First-principles data

Compound & Symmetry & System & Method & Remark & Smallest-magnitude principal value of the ²⁹Si hyperfine tensor [MHz] & ²⁹Si A-tensor principal component of second-largest magnitude [MHz] & Silicon-29 hyperfine interaction along the principal axis of strongest coupling [MHz] \\
\hline
diamond cubic elemental silicon & - & S_Si-C_Si complex, charge +1, spin 1/2, about C3v symmetry, nucleus: Si with 4 Si at 2.35 to 2.37 Å, 3.37 Å from the atom with the most spin, mean of 3 alike & HSE06 & sensitive to the k-mesh; rough, as it's sensitive to the k-mesh; the isotropic part lacks core polarization & -27.3 & -28.1 & -46.6 \\
4H-carborundum & #186 & Co_i defect, 4H polytype, charge 0, spin 1/2, about Cs symmetry, nucleus: Si with 4 C at 1.81 to 1.89 Å, 3.79 Å from the atom with the most spin & HSE06 & this charge is never the stable one; the isotropic part lacks core polarization & -22.2 & -22.3 & -28.9 \\
β-trisilicon tetranitride & #176 & Ti_Si defect, charge -2, spin 1, about Cs symmetry, nucleus: Si with 4 N at 1.63 to 1.76 Å, 3.0 Å from the atom with the most spin, mean of 2 alike & HSE06 & the isotropic part lacks core polarization & -19.4 & -20.7 & -22.6 \\
α-quartz silicon(IV) oxide & - & As_Si-Al_Si complex, charge -1, spin 1/2, about C1 symmetry, nucleus: Si with 4 O at 1.61 to 1.62 Å, 3.12 Å from the atom with the most spin & HSE06 & this charge is never the stable one; the isotropic part lacks core polarization & 0.09 & 4.71 & 5.23 \\